Simulation summary

compound; space group; theory; result
LaNiP; P63/mmc; r2SCAN; "plasma energy ħω_p along a 2.7 eV; c-axis plasma frequency 1.3 eV"
PrCo2B2; I4/mmm; r2SCAN; "ħΩ_p 4.1 eV; rms Fermi velocity √⟨v_F²⟩ 0.47 ×10⁶ m/s; logarithmic average phonon frequency ω_log 26 meV; ħω̄_2 39 meV; Eliashberg function moment 2∫ω α²F(ω) dω 470 meV²; phonon energy at which the cumulative electron-phonon coupling λ(ω) reaches half its total 23 meV"